First-principles data

With GGA-PBEsol, we obtain for LiNa5F6 (space group C2/m) (uniaxial strain ε = -0.5% along [100]) an energy relative to the unstrained cell of 0.074 meV/atom and a uniaxial stress, positive in tension of -0.414 GPa.
With GGA-PBE, we obtain for Al5GaAs4Sb2 (space group P1) (+2% biaxial strain in the (100) plane, other dimensions held) an energy relative to the unstrained cell of 8.720 meV/atom and a mean in-plane stress, positive in tension of 2.644 GPa.
With GGA-PBEsol, we obtain for a nanosheet of WSSe (-1.6% in-plane biaxial strain) an energy relative to the unstrained cell of 8.519 meV/atom and a mean in-plane stress, positive in tension of -2.884 N/m.
With optB88-vdW, we obtain for TaScCl8 (space group P2) (ε_biax = -1% in the (001) plane) an energy relative to the unstrained cell of 0.738 meV/atom and a mean in-plane stress, positive in tension of -0.470 GPa.
With PET-MAD-S 1.6+D3(BJ) (machine-learned potential), we obtain for ordered In0.5Al0.25Ga0.25S0.25Se0.75 (space group P3m1) (uniaxial strain ε = -0.8% along [1-100]) an energy relative to the unstrained cell of 0.383 meV/atom and a uniaxial stress, positive in tension of -0.596 GPa.
Calculations on ordered SnS0.5Se0.5 (space group Pmm2) (ε_biax = +1% in the (001) plane) with GGA-PBE yield an energy relative to the unstrained cell of 1.317 meV/atom and a mean in-plane stress, positive in tension of 0.849 GPa.
With rigid-ion Morse (force field), we obtain for ordered Ge0.5Si0.5O2 (space group Cmmm) (uniaxial strain ε = +3% along [010]) an energy relative to the unstrained cell of 10.84 meV/atom and a uniaxial stress, positive in tension of 12.50 GPa.
With GGA-PBEsol, we obtain for a nanosheet of BiSbSe3 (-2% uniaxial strain along the shortest lattice vector) an energy relative to the unstrained cell of 2.525 meV/atom and a uniaxial stress, positive in tension of -1.356 N/m.
With PET-MAD-S 1.6 (machine-learned potential), we obtain for GeSi5 (space group I-4m2) (under biaxial strain of -1.5% in the (110) plane, other dimensions fixed) an energy relative to the unstrained cell of 5.751 meV/atom and a mean in-plane stress, positive in tension of -3.103 GPa.
Calculations on Ti3SrBa2O9 (space group P4mm) (under biaxial strain of +3% in the (100) plane, other dimensions fixed) with rigid-ion Morse (force field) (remark: doubtful) yield an energy relative to the unstrained cell of 23.12 meV/atom and a mean in-plane stress, positive in tension of 9.037 GPa.
With PET-OMat-S (machine-learned potential), we obtain for Pb6S5Se (space group C2/m) (ε_biax = +3% in the (001) plane) an energy relative to the unstrained cell of 11.84 meV/atom and a mean in-plane stress, positive in tension of 2.261 GPa.
Calculations on ordered Ge0.75Si0.25O2 (space group Cmmm) (ε_biax = +1% in the (001) plane) with PET-OMAD-S (machine-learned potential) yield an energy relative to the unstrained cell of 2.101 meV/atom and a mean in-plane stress, positive in tension of 3.608 GPa.
Calculations on Mo2WSi6 (space group C222) (uniaxial strain ε = +2% along [100]) with r²SCAN yield an energy relative to the unstrained cell of 6.314 meV/atom and a uniaxial stress, positive in tension of 7.429 GPa.
Calculations on Sn2GeSi (space group C2/m) (+4.5% biaxial strain in the (100) plane, other dimensions held) with LDA yield an energy relative to the unstrained cell of 44.07 meV/atom and a mean in-plane stress, positive in tension of 5.370 GPa.
Calculations on FeBiI (space group Pmn21) (-1.5% uniaxial strain along [001]) with PET-OMat-S (machine-learned potential) yield an energy relative to the unstrained cell of 1.909 meV/atom and a uniaxial stress, positive in tension of -1.486 GPa.
With PET-OMat-S (machine-learned potential), we obtain for ordered GaP0.25As0.75 (space group Amm2) (ε_biax = -1.5% in the (001) plane) an energy relative to the unstrained cell of 3.553 meV/atom and a mean in-plane stress, positive in tension of -1.673 GPa.
Calculations on Mo4NbEr (space group F-43m) (uniaxial strain ε = -2% along [110]) with SevenNet-l3i5 (machine-learned potential) yield an energy relative to the unstrained cell of 2.160 meV/atom and a uniaxial stress, positive in tension of -1.893 GPa.
Calculations on Pb4Zn4CoY2 (space group Pmm2) (ε_biax = -1% in the (010) plane) with PET-OMat-S (machine-learned potential) yield an energy relative to the unstrained cell of 1.341 meV/atom and a mean in-plane stress, positive in tension of -0.975 GPa.
Calculations on GaB2P3 (space group Cmc2_1) (ε_biax = +1.2% in the (100) plane) with GGA-PBEsol yield an energy relative to the unstrained cell of 3.972 meV/atom and a mean in-plane stress, positive in tension of 3.870 GPa.
With MACE-MPA-0+D3(BJ) (machine-learned potential), we obtain for Ti3CaBa2O9 (space group Amm2) (under biaxial strain of +1.5% in the (001) plane, other dimensions fixed) an energy relative to the unstrained cell of 6.467 meV/atom and a mean in-plane stress, positive in tension of 5.255 GPa.
With GGA-PBE, we obtain for ordered Cd0.8Zn0.2Te (space group Imm2) (ε_biax = -1% in the (001) plane) an energy relative to the unstrained cell of 1.020 meV/atom and a mean in-plane stress, positive in tension of -0.435 GPa.
With rSCAN, we obtain for ordered Si0.5Ge0.5 (space group Pmma) (ε_biax = -3% in the (010) plane) an energy relative to the unstrained cell of 24.76 meV/atom and a mean in-plane stress, positive in tension of -6.327 GPa.
With PET-OMAD-S (machine-learned potential), we obtain for δ-MoN (space group P6_3mc) (ε_biax = -1% in the (0001) plane) an energy relative to the unstrained cell of 3.320 meV/atom and a mean in-plane stress, positive in tension of -5.533 GPa.
With SevenNet-0 (machine-learned potential), we obtain for In3Ga2P3As2 (space group Imm2) (+1.5% biaxial strain in the (010) plane) an energy relative to the unstrained cell of 3.509 meV/atom and a mean in-plane stress, positive in tension of 1.477 GPa.
Calculations on ordered Sn1.5Ge0.5SiN4 (space group Pm) (ε_biax = -1% in the (001) plane) with PET-MAD-S 1.6 (machine-learned potential) yield an energy relative to the unstrained cell of 2.168 meV/atom and a mean in-plane stress, positive in tension of -2.573 GPa.
With rev-vdW-DF2, we obtain for ordered MoS1.25Se0.25Te0.5 (space group Cm) (ε_biax = -0.75% in the (100) plane) an energy relative to the unstrained cell of 1.598 meV/atom and a mean in-plane stress, positive in tension of -1.633 GPa.
With GGA-PBEsol, we obtain for InScO3 (space group R3c) (ε_biax = -0.75% in the (10-10) plane) an energy relative to the unstrained cell of 1.234 meV/atom and a mean in-plane stress, positive in tension of -1.900 GPa.
Calculations on Co2Ge (space group Pnma) (ε_biax = +2% in the (010) plane) with PET-OMat-S (machine-learned potential) yield an energy relative to the unstrained cell of 7.661 meV/atom and a mean in-plane stress, positive in tension of 5.008 GPa.
With MACE-MPA-0 (machine-learned potential), we obtain for a sheet of W2ReMoO8 (-0.75% biaxial strain in its plane) an energy relative to the unstrained cell of 1.683 meV/atom and a mean in-plane stress, positive in tension of -1.338 N/m.
With PET-OMAD-S (machine-learned potential), we obtain for Ru6Ge2Si (space group P-6) (ε_biax = +1% in the (0001) plane) an energy relative to the unstrained cell of 3.137 meV/atom and a mean in-plane stress, positive in tension of 3.536 GPa.
With PET-OMAD-S (machine-learned potential), we obtain for AuInS3 (space group C2/c) (ε_biax = -1.2% in the (100) plane) an energy relative to the unstrained cell of 1.240 meV/atom and a mean in-plane stress, positive in tension of -0.773 GPa.
Calculations on ordered Mg0.5Cd0.25Zn0.25Se (space group P4/mmm) (ε_biax = -0.75% in the (110) plane) with GGA-PBEsol yield an energy relative to the unstrained cell of 0.938 meV/atom and a mean in-plane stress, positive in tension of -1.012 GPa.